DFT results

Formula	System	Method	Remark	per-atom activation energy of the permeation coefficient with Cl2 gas as the reference state [eV]
single Cl atom inserted into amorphous TiSi	averaged over structural models, ZPE neglected	PBEsol on rescaled r2SCAN geometries	not checked against measurements; one hop may have a higher saddle; a saddle's energy may be too low, if the glass itself settled; an unconverged hop may be higher; for H in metallic glasses such barriers are mostly above the measured ones; a learned potential made the glass	2.14